Calculated properties

rhombohedral GeTe(11-20) covered by cubic CdSe(110) was studied in r2SCAN+rVV10, where its W_sep equals 0.669 J/m2, its shortest interfacial contact distance equals 2.76 angstrom and its interface dipole Δ equals -0.0452 eV. Cmcm YGe(001) on Pm-3m TmTl(110) was studied in r2SCAN+rVV10, where its W_sep equals 1.90 J/m2, its shortest interfacial contact distance equals 2.75 angstrom and its contact potential equals -0.479 eV. Mg(0001) covered by Zr5Al3C(0001) was studied in r2SCAN+rVV10, where its W_sep equals 2.24 J/m2, its shortest interfacial contact distance equals 2.86 angstrom and its contact potential equals 0.351 eV. Within r2SCAN+rVV10, Ag3Sn(001) covered by WN(10-10) is found to have a W_sep of 1.06 J/m2, a shortest interfacial contact distance of 2.19 angstrom and a contact potential of 0.882 eV. Within r2SCAN+rVV10, AuSn4(010) covered by Ta(100) is found to have a W_sep of 2.91 J/m2, a shortest interfacial contact distance of 2.72 angstrom and a contact potential of -0.339 eV. Within r2SCAN+rVV10, CdF2(110) covered by Si3Ge(112) [diamond structure (110)] is found to have a W_sep of 1.97 J/m2, a shortest interfacial contact distance of 1.67 angstrom and an interface dipole Δ of 1.36 eV. Within r2SCAN+rVV10, CsBr(100) covered by MgO(100) is found to have a W_sep of 0.207 J/m2, a shortest interfacial contact distance of 2.89 angstrom and an interface dipole Δ of 0.285 eV. Ge(111) covered by Nd2O3(0001) was studied in r2SCAN+rVV10, where its W_sep equals 0.545 J/m2, its shortest interfacial contact distance equals 1.90 angstrom and its interface dipole Δ equals -2.45 eV.